Computed values

rhombohedral CuGaO$_2$(01$\bar{1}$2) on a cubic GaAs(110) substrate by r²SCAN+rVV10 with HSE06 band edges => valence offset (film less substrate) -1.04 eV, conduction offset (film less substrate) 0.0981 eV
β-YSF(0001) on a trigonal BaMg$_2$As$_2$(0001) substrate by r²SCAN+rVV10 with HSE06 band edges => valence offset (film less substrate) -2.29 eV, conduction offset (film less substrate) -0.329 eV
tetragonal Ba$_2$SnO$_4$(001) on a zinc-blende ZnTe(110) substrate by r²SCAN+rVV10 with HSE06 band edges => valence offset (film less substrate) -2.45 eV, conduction offset (film less substrate) -0.0645 eV
trigonal Se(10$\bar{1}$0) on a palmierite-type Ba$_3$P$_2$O$_8$(0001) substrate by r²SCAN+rVV10 with HSE06 band edges => valence offset (film less substrate) 0.851 eV, conduction offset (film less substrate) -4.63 eV
spinel ZnRh$_2$O$_4$(100) on a tetragonal HgI$_2$(001) substrate by r²SCAN+rVV10 with HSE06 band edges => valence offset (film less substrate) -0.748 eV, conduction offset (film less substrate) 0.416 eV
α-BaCu$_2$S$_2$(100) on a cubic BaZrO$_3$(100) substrate by r²SCAN+rVV10 with HSE06 band edges => valence offset (film less substrate) 1.68 eV, conduction offset (film less substrate) -0.962 eV
tetragonal LaOF(100) on a cubic GaAs(110) substrate by r²SCAN+rVV10 with HSE06 band edges => valence offset (film less substrate) -3.41 eV, conduction offset (film less substrate) 1.67 eV
corundum-type Mg$_4$Nb$_2$O$_9$(0001) on a trigonal CaMg$_2$N$_2$(0001) substrate by r²SCAN+rVV10 with HSE06 band edges => valence offset (film less substrate) -3.83 eV, conduction offset (film less substrate) -1.89 eV